Computed values

O_i near the a-HfO2/a-InGaZn4O7 interface, 2.8 Å into the amorphous InGaZn4O7 from interface 1, bonded to 1 In + 1 O + 1 Zn at charge +1, bonded to 1 Ga + 3 Zn at charge -2
functional: HSE06
remark: one site in one model; shallow levels aren't counted; its depth differs with its charge
most stable defect charge state with the Fermi energy at the amorphous InGaZn4O7 valence-band edge: 1 e
stable charge state with the Fermi level at the conduction band minimum of a-InGaZn4O7: -2 e

tin substituting for zinc together with added hydrogen near the amorphous Al2O3/amorphous InGaZn4O7 interface, 2.3 Å into the a-InGaZn4O7 from interface 1
functional: TASK
remark: one site in one model; shallow levels aren't counted
most stable defect charge state with the Fermi energy at the amorphous InGaZn4O7 valence-band edge: 3 e
stable charge state with the Fermi level at the conduction band minimum of a-InGaZn4O7: 1 e